Calculated properties

## SnCd<sub>4</sub>SiO<sub>8</sub> (#10)
OFR2 results
remark: doubtful: the cell and its end members may not have kept one structure
E<sub>mix</sub> (ref. Cd<sub>2</sub>SnO<sub>4</sub> and Cd<sub>2</sub>SiO<sub>4</sub>, both Pbam): 23.19 meV atom⁻¹